Simulation summary

tetragonal Cs<sub>2</sub>KOI [P4/mmm] was studied in MACE-MPA-0 (machine-learned potential) (remark: doubtful: the cell and its end members may not have kept one structure), where its energy of mixing from K3OI and Cs3OI in the Pm-3m structure equals 13.30 meV/atom.